First-principles data

compound & space group & case & functional & remark & result \\
\hline
Sr5Ga2Al3Sn & P-6m2 & Pb substituting for Ga, 1 in 6 & DFT-LDA & - & density of states within about 0.4 eV of the Fermi energy 0.374 states/eV per atom \\
La$_{5}$AlSe$_{8}$ & I$\bar{4}$ & neutral missing lanthanum atom (site 2 of 2), vs. pure elements, 28 atoms/cell & DFT-LDA & doubtful: it includes the strain energy of another functional's geometry & formation energy 3.51 eV \\
TaAu4 & C2/m & neutral Au vacancy (site 2 of 2), 30-atom cell, Au-rich & DFT (r2SCAN) & - & formation energy 0.57 eV \\
BaSrNCl & R3m & (11-20) surface, 15.7 Å film & HSE12s & - & computed E$_{g}$^dir 1.693 eV \\